Formula & System & Functional & IAO charge on Nb [e] & IAO charge on the SO$_{4}$ ligand [e] & Intrinsic atomic orbital charge on the hydrogen sulfate ligand [e] & net charge on the oxo O atom from IAO population analysis [e] & ⟨q$_{IAO}$⟩ of the H₂O ligands [e] & Intrinsic atomic orbital (IAO) charge of the most positive hydrogen [e] \\
\hline
neutral complex [NbO(HSO$_{4}$)(SO$_{4}$)(H$_{2}$O)$_{3}$] in water & pentagonal bipyramidal, singlet, ligand bound by 3 sulfuryl O, protonated at sulfuryl O; ligand, in any protonation state: sulfate & ωB97M-V/SMD//B3LYP-D4 with no outer waters & 1.81 & -1.17 & -0.8 & -0.53 & 0.23 & 0.460 \\